Simulation summary

formula  symmetry  case  method  ionization potential (IP) [eV]
MgGa2O4 (magnesium gallium oxide)  No. 91  (100) facet, terminated by a half-occupied layer of Ga2O4 over MgGa3O4, from the bulk band edges  HSE06  8.56
Sn2MnBa3O9  No. 164  (10-10) facet, terminated by a half-occupied layer of O over BaMnO, from the bulk band edges  r2SCAN+U  6.02
Zn2OS  No. 122  (110) facet, terminated by Zn over OS, from the bulk band edges  r²SCAN  6.20
K4Mo2O6S2·3H2O  No. 15  (001) facet, terminated by OH over K, from the bulk band edges  HSE06  6.71
KTe3O6F  R-3  (01-12) surface, ending in Te over O, from the bulk band edges  HSE06  7.23
Sr2BaO3  No. 164  (10-12) facet, terminated by Sr2BaO3 over Sr2BaO3, from the bulk band edges  r²SCAN  3.82
MgB4O7 (magnesium tetraborate)  No. 63  (110) facet, terminated by BO over 3 O, from the bulk band edges  HSE06  7.87
BeCd2O3  No. 36  (100) facet, terminated by BeO over O, from the bulk band edges  r²SCAN  6.80
VPtO4  No. 109  (110) facet, terminated by 2 O over PtV, from the bulk band edges  HSE06  7.23
NiBa2F6  No. 139  (103) facet, terminated by a half-occupied layer of F over F and F, from the bulk band edges  HSE06  8.14
K2Co(HPO3)2·2H2O  No. 12  (100) facet, terminated by H over K, from the bulk band edges  HSE06  5.42
orthorhombic tin(II) tungstate  -  (100) facet, terminated by 2 O over 2 O and W, from the bulk band edges  HSE06  6.24
BeZn2O3  No. 44  (010) facet, terminated by Zn over O, from the bulk band edges  r²SCAN  6.06
CsNiI3  P63/mmc  (11-20) surface, ending in I over CsNiI, from the bulk band edges  HSE06  6.26
BaMoO3  Cm  (001) surface, ending in Mo over BaO3, from the bulk band edges  r2SCAN+U  5.00
cubic cadmium thioindate  -  (100) facet, terminated by a half-occupied layer of Cd over 2 S, from the bulk band edges  HSE06  6.75